Computed values

Compound	System	Theory	Remark	lg(r_net / s⁻¹) per site, competing pathways excluded, T = 150 °C	lg(r_net / s⁻¹) per site, competing pathways excluded, T = 250 °C	lg(r_net / s⁻¹) per site, competing pathways excluded, T = 350 °C
amorphous SiO2 with 4.1 OH per 100 Å² of surface	reaction [C2H3O2]* + RuCp2 → C5H5* + [C2H3O2]Ru(C5H5) (RuCp2 = bis(cyclopentadienyl)ruthenium) at a full inhibitor layer of acetic acid (bound by AcOH + OH* → C2H3O2* + H2O; 3.4 per nm²), less one molecule per cell,, 1.45 nm² cell, gas at 10 Pa	transition-state theory on rev-vdW-DF2//r²SCAN+rVV10	not checked against measurements; from a constrained structure, not a true saddle; one patch of a glass that a learned potential made; the slab has a lower form; with estimated vibrations	-28.8	-23.4	-19.8